Computed values

We ran optB88-vdW//rev-vdW-DF2 on CH3C(C)CH adsorbed on the Ru(10-15) surface (remark: the same calculation in rev-vdW-DF2 missed its lab check) and found that its E_form using CH4 gas and H2 gas as references is 2.52 eV.